First-principles data

* SnCu2Zr [P6_3/mmc, #194]: DFT-PBEsol (remark: without LO-TO splitting) highest zone-center phonon frequency 216 cm⁻¹
* Ni3PdCd8 [Pm-3m]: DFT-r2SCAN (remark: without LO-TO splitting) highest zone-center phonon frequency 187 cm⁻¹
* CuCrTe4 [P2/m, #10], lattice fixed to that of CrAuTe4: PET-OMat-S (machine-learned potential) (remark: without LO-TO splitting) highest zone-center phonon frequency 211 cm⁻¹
* Rb2NaP [P63/mmc]: DFT-HSE06 (remark: without LO-TO splitting) highest zone-center phonon frequency 176 cm⁻¹